Calculated properties

crystal & theory & remark & formation energy of the Cu vacancy [eV] & formation energy of the Cu self-interstitial [eV] \\
\hline
Cu self-diffusion along the Σ5 (310)[001] symmetric tilt boundary in fcc Cu & RPBE & the same calculation in r2SCAN missed its lab check & 0.57 & 0.27 \\